OH-terminated α-cristobalite SiO2(101) with 4.9 single Si-OH groups per nm², band of the O-H stretch of hydrogen-bonded OH2 bonded to La (one mode per cell) at the reacting site after the step La-O-H* + Hf(NMe2)4 → La-O-Hf(NMe2)3* + HNMe2 (earlier: LaCp3 binds at O-H and loses Cp as CpH, then H2O replaces the grafted group's Cp with OH, releasing CpH (twice)), computational cell 1.6 nm² in area by GGA-PBEsol (remark: not checked against measurements; another conformer than in r2SCAN+rVV10; other bonds also changed, which the equation doesn't show; the product may have lower forms) → out-of-plane IR intensity per cell 360 km/mol